Computed values

With DFT-HSE06, we obtain for the (100) face of Zn₂Cd₃Se₂Te₃ (No. 44) (6.5 Å film) an ionization potential (IP) of 5.68 eV. Calculations on CuLa₄O₇ (No. 12) with r2SCAN+SOC yield a DOS within ~0.4 eV of EF of 0.060 states/eV per atom. With DFT (LDA), we obtain for a (110) film of MnPt2Al (about 12 Å thick, with In for the outermost Al) a DOS within ~0.2 eV of EF of 0.466 states/eV per atom, a spin polarization near EF of -20.80 % and a maximum site-projected spin moment of 4.184 μ_B. With HSE12, we obtain for Co₃MoTi₄ (No. 123) a calculated band gap of 0.00 eV.